First-principles data

Q: What does r²SCAN+rVV10 give for the band of the antisymmetric C-H stretch of CH3 bonded to Si (6 modes per cell) at the reacting site before the step O-SiMe3* + AlMe3 → O-AlMe2* + SiMe4 (earlier: SiMe3(NMe2) binds at O-H and loses NMe2 as HNMe2) on low-cristobalite SiO2(101) (single-silanol coverage: 4.9 nm⁻²) (1.6 nm² cell)?
A: The average length of the stretching bonds is 1.095 Å and the Cartesian harmonic force constant k coupling the two atoms along their bond is 30.0 eV/Å².

Task: estimate the RPBE//rev-vdW-DF2 result for the elementary step CH3CH(CH3)OH* → CH3CH(CH3)O* + H* on F-covered Rh(111) with 9.9 preadsorbed F atoms per nm² (1.01 nm² cell).
Answer: activation energy (Ea) relative to the adsorbed reactant state 1.66 eV and TS energy shift, covered minus clean surface, gas-referenced 0.40 eV